| Formula | Space group | Functional | Remark | Result |
|---|---|---|---|---|
| MgHg2S3 | Immm | MACE-MPA-0 (machine-learned potential) | without LO-TO splitting | highest Γ-point phonon frequency 231 cm-1 |
| IrRh2Si2 | C2/m, #12 | r2SCAN+SOC | - | average DOS within approximately ±0.4 eV of the Fermi level 0.234 states/eV per atom |